First-principles data

HoIr3B2 (P6/mmm)
functional: DFT (r2SCAN)
Re(ε) at 633 nm: 8.8
absorptive part ε2 of the complex permittivity for 633 nm light: 17